DFT results

rhombohedral O1 Ti12 Zr6 (No. 166) by DFT (r2SCAN) → formation energy from the elements -0.3 eV atom⁻¹
tetragonal Al1 B2 Co5 Mg2 (No. 127) by DFT (r2SCAN) → formation energy from the elements -0.2 eV atom⁻¹
monoclinic C3H6KNO5 (No. 14) by r²SCAN+rVV10 → formation energy from the elements -0.9 eV atom⁻¹
monoclinic Cl6 K1 La1 Tl2 (No. 14) by r²SCAN+rVV10 → formation energy from the elements -2.1 eV atom⁻¹
hexagonal Ga3 Pu1 (No. 194) by DFT (r2SCAN) → formation energy from the elements -0.5 eV atom⁻¹
orthorhombic Ga1 La4 O1 Sn1 (No. 63) by DFT (r2SCAN) → formation energy from the elements -1.4 eV atom⁻¹
monoclinic C8H10N4NiO6 (No. 14) by r²SCAN+rVV10 → formation energy from the elements -0.5 eV atom⁻¹
monoclinic Ag2 Ba1 Bi2 O6 (No. 12) by DFT (r2SCAN) → formation energy from the elements -1.1 eV atom⁻¹
orthorhombic Co1 Mg1 Si1 (No. 62) by DFT (r2SCAN) → formation energy from the elements -0.3 eV atom⁻¹
monoclinic Ge2 In3 Sr2 (No. 12) by DFT (r2SCAN) → formation energy from the elements -0.4 eV atom⁻¹
Ba5Hf2N6 (P-1) by DFT (r2SCAN) → formation energy from the elements -1.2 eV atom⁻¹
monoclinic Bi1 Sc2 Se6 Tl3 (No. 12) by r²SCAN+rVV10 → formation energy from the elements -1.1 eV atom⁻¹